[r2SCAN] Pt_Ti substitutional defect at the interface between TiSi(101) and Si(001), incorporated dose: 1.69x10^14 at/cm2 (remark: another sort of site lies lower; a lone dopant may differ; an idealized interface; this method failed its lab check): ΦBn = 0.44 eV, p-type Schottky barrier height = 0.34 eV
[r2SCAN+rVV10 with HSE06 band edges] cubic YPd3(111) on hexagonal BN(0001) (remark: this method failed a lab check: a barrier's change between two metals on one substrate): Schottky barrier to the conduction band = 1.89 eV, Schottky barrier to the valence band = 3.63 eV
[r2SCAN+rVV10 with HSE06 band edges] Al(001) coating on BeAl2O4(101) (olivine structure): Schottky barrier to the conduction band = 3.68 eV
[r2SCAN+rVV10 with HSE06 band edges] Pm-3m ScPt3(111) on P3221 SiO2(10-10) (remark: this method failed a lab check: a barrier's change between two metals on one substrate): Schottky barrier to the conduction band = 3.99 eV, Schottky barrier to the valence band = 3.87 eV
[r2SCAN with HSE06 band edges] Ge(111) covered by ErPt3 (remark: this method failed its lab check; 4f levels left out): Schottky barrier to the conduction band = 0.68 eV, Schottky barrier to the valence band = -0.03 eV
[r2SCAN+rVV10 with HSE06 band edges] Rh(001) coating on AlN(11−20) (wurtzite structure): Schottky barrier to the conduction band = 3.33 eV
[r2SCAN+rVV10 with HSE06 band edges] cubic NiMnSb(100) on cubic AgSbF6(100) (remark: this method failed a lab check: a barrier's change between two metals on one substrate): Schottky barrier to the conduction band = 0.29 eV, Schottky barrier to the valence band = 3.05 eV
[r2SCAN with HSE06 band edges] 4H-SiC(000-1) covered by TaB2 (remark: this method failed its lab check): Schottky barrier to the conduction band = 0.37 eV, Schottky barrier to the valence band = 2.77 eV
[r2SCAN with HSE06 band edges] Si(100) covered by Gd3Si5, with In segregated at the interface (remark: this method failed its lab check; 4f levels left out): Schottky barrier to the conduction band = 0.31 eV, Schottky barrier to the valence band = 0.81 eV
[r2SCAN+rVV10 with HSE06 band edges] cubic LaSe(100) on cubic GaSb(100) (remark: this method failed a lab check: a barrier's change between two metals on one substrate): Schottky barrier to the conduction band = 0.23 eV, Schottky barrier to the valence band = 0.39 eV
[r2SCAN with HSE06 band edges] Be on diamond(001) (remark: this method failed its lab check): Schottky barrier to the conduction band = 4.40 eV, Schottky barrier to the valence band = 0.89 eV
[r2SCAN with HSE06 band edges] AlN(000-1) covered by Pd5In3 (remark: this method failed its lab check): Schottky barrier to the conduction band = 3.91 eV, Schottky barrier to the valence band = 1.70 eV